DFT results

Crystal & Space group & System & Method & Remark & Result & experiment \\
\hline
tetragonal Zr$_{2}$SiGeO$_{8}$ & #119 & - & HSE06 & - & calculated smallest valence-to-conduction band gap at the same k-point 6.762 eV & - \\
hexagonal Pt & #194 & - & N12 & - & electronic density of states near the Fermi level (within about 0.2 eV) 1.827 states/eV per atom; average v$_{F}$ 3.222 10⁵ m/s; energy relative to the face-centred cubic (fcc) structure 28.55 meV/atom & - \\
orthorhombic Ti$_{4}$N$_{3}$O & #65 & - & TM & - & formation enthalpy -2.0 eV per atom & - \\
rhombohedral TiS$_{2}$ & #166 & - & r2SCAN+D3(BJ) & - & mass per unit volume 3.147 g cm⁻³; average nearest-neighbor distance ⟨d$_{NN}$⟩ 2.416 Å; cell parameter a 3.404 Å; c-axis length 17.67 Å; average distance from the Ti site to its 6 nearest neighbors 2.416 Å & TiS2 (C6, P-3m1): density 3.27 g/cm³ \\
hexagonal Ba$_{2}$Zn$_{2}$SiPb & #187 & +0.75% [1$\bar{1}$00]/[11$\bar{2}$0] shear strain & r2SCAN+rVV10 & - & electronic density of states near the Fermi level (within about 0.2 eV) 0.277 states/eV per atom; strain energy 0.180 meV/atom; τ$_{shear}$ 0.242 GPa & - \\
Sc3CoPd2 & P4/mmm & - & SevenNet-0 (machine-learned potential) & - & lowest zone-center optical phonon frequency (negative if imaginary) 50.11 cm⁻¹ & - \\
rhombohedral LaScO$_{2}$ & #166 & - & r2SCAN & - & elastic modulus C$_{44}$ 46.98 GPa; Voigt-Reuss-Hill Poisson ratio ν$_{VRH}$ 0.313; longitudinal sound speed in the polycrystalline material 6.005 km/s; transverse sound velocity v$_{t}$ of the polycrystalline aggregate 3.135 km/s; Debye temperature (elastic) 387.6 K & - \\
orthorhombic InGaAs$_{2}$ & #26 & - & r2SCAN+D3(BJ) & - & calculated smallest valence-to-conduction band gap at the same k-point 0.357 eV & Ga0.5In0.5As (alloy, F-43m): band gap 0.75 eV \\
Pt4ZnGe2 & P4/mmm & - & r2SCAN & - & average volume per atom 16 Å³/atom & - \\
rhombohedral CaHOF & #160 & (0001) biaxial strain, ε = +0.8% & PBEsol & - & strain energy 0.680 meV/atom; average in-plane normal stress (+ tensile, − compressive) 1.011 GPa & - \\
trigonal Zr$_{2}$NbN$_{3}$ & #164 & - & PBEsol & - & electronic density of states near the Fermi level (within about 0.2 eV) 0.360 states/eV per atom; ħω_p (directional average) 8.046 eV; ab-plane unscreened plasma frequency 8.216 eV; intraband plasma frequency ω$_{p}$ (E ∥ c) 7.696 eV; ρ$_{0λ}$ averaged over transport directions 6.983 10⁻¹⁶ Ω m²; ab-plane ρ × λ 6.543 10⁻¹⁶ Ω m² & - \\
orthorhombic Al$_{3}$PAs$_{2}$ & #25 & - & r2SCAN & - & lowest zone-center optical phonon frequency (negative if imaginary) 74.67 cm⁻¹; average lattice thermal conductivity at 300 K 49.34 W/(m·K); orientation-averaged phonon thermal conductivity at 300 K for isotopically pure material 49.34 W/(m·K) & - \\
AlAs3BIn & #8 & - & PBEsol & - & shear modulus (VRH average) 44.73 GPa; VRH-averaged elastic modulus E 112.8 GPa; Voigt-Reuss-Hill Poisson ratio ν$_{VRH}$ 0.260; calculated Vickers hardness (empirical relation) 6.754 GPa; longitudinal sound speed in the polycrystalline material 5.246 km/s & - \\
rhombohedral CoCrO$_{3}$ & #148 & - & MACE-MPA-0 (machine-learned potential) & - & lowest zone-center optical phonon frequency (negative if imaginary) 183.3 cm⁻¹ & - \\
cubic AgCdIrH$_{6}$ & #216 & fixed NaCdIrH$_{6}$ cell & HSE06 & - & lowest zone-center optical phonon frequency (negative if imaginary) -335.9 cm⁻¹ & - \\
hexagonal NiO$_{2}$ & #186 & +1.5% biaxial (0001) strain at constant perpendicular cell length & rVV10 & doubtful: it relaxed to a cell whose proportions differ from the given one's by over 8% & lowest zone-center optical phonon frequency (negative if imaginary) 33.83 cm⁻¹ & - \\